1. Hf4C3 (0 0 1) surface (space group C2/c): RPBE RPBE adsorption energy of C 0.21 eV
2. Mn3Ni5 (space group Cmmm), (221) surface: RPBE RPBE adsorption energy of C 2.28 eV
3. CsGaTe2 (0 1 0) surface (space group C2/c): RPBE (remark: relaxed again to an a axis 15% longer than its try's) RPBE adsorption energy of C 4.43 eV
4. VOs (1 1 0) surface (space group Pm-3m): RPBE RPBE adsorption energy of C 1.44 eV
5. Ba2Mg12Zn7 (12-31) surface (space group P-6): RPBE RPBE adsorption energy of C 2.59 eV
6. KGaSb4 (1 0 1) surface (space group Pnma): RPBE (remark: relaxed again to a volume 12% larger than its try's) RPBE adsorption energy of C 4.24 eV
7. Zr4Zn2O (space group C2/m), (31-1) surface: RPBE RPBE adsorption energy of C 0.59 eV
8. Tb3Cu4Sn2Ge2 (1 2 1) surface (space group Immm): RPBE RPBE adsorption energy of C 2.60 eV